crystal & case & method & remark & C_Q (e²qQ/h) of ¹⁷O [MHz] \\
\hline
amorphous InGaZnO4 quenched at 270 K/ps & O atom (bonded to 2 Ga and 1 Zn at 1.86 to 1.96 Å), defect-free, quenched sample 1 & r²SCAN with semicore states & such values missed their lab check; a learned potential made the glass & 5.44 \\